DFT results

TlGaP₂ [No. 160]
functional: PBE+D4
lowest optical phonon at the zone centre (negative if imaginary): 45.86 cm⁻¹